Calculated properties

Within transition-state theory on r²SCAN+rVV10 with PBEsol's prefactor, a single Rh adatom at a B step (with a triangular microfacet), with Mg in every second site of its edge, of Rh(111) (remark: this method missed its lab check on barriers; the adatom is metastable, as it's lower once it enters or rearranges the surface; the slab's magnetism may be an artefact; the added element's arrangement is assumed; the prefactor is assumed, and may be tenfold off) is found to have an exchange-mediated step-descent rate per path, 25 °C of 1.4e+06 s⁻¹, an exchange-mediated step-descent rate per path, 100 °C of 2.5e+07 s⁻¹, an exchange-mediated step-descent rate per path, 250 °C of 6.5e+08 s⁻¹ and an exchange-mediated step-descent rate per path, 400 °C of 3.9e+09 s⁻¹.